{"compound": "gaseous SbMe⁻", "system": "doublet, anion of: methylantimony", "method": "ωB97X-D3(BJ)", "charge on the Sb atom from Hirshfeld population analysis (HPA) [e]": -0.71, "sum of Hirshfeld atomic charges over the CH3 ligand [e]": -0.29, "Sb Hirshfeld spin population": 0.94, "methyl Hirshfeld spin population": 0.06}